SrMnPtO6 (space group P312) / r2SCAN meta-GGA / largest magnetic moment from the spin density integrated over an atomic sphere 2.29 μB
Sr5CaAs4 (space group Immm) / r2SCAN+rVV10 / imaginary part of the interband dielectric function at 3 eV 8.5 / imaginary part of the interband dielectric function at 5 eV 5.6